{"formula": "AlN(10-10):OH,H (OH on each top Al, H on each top N)", "case": "recoil ejection of H from the surface, T = 0 K, cell area A = 0.93 nm², outward recoil ⊥ surface, outermost H bound to 1 surface O", "xc": "r2SCAN", "length of its H-O bond to the surface (before the kick) [Å]": 0.97, "Bader charge of the kicked H (before the kick) [e]": 0.69, "mean Bader charge of the O bonded to it (before the kick) [e]": -1.51}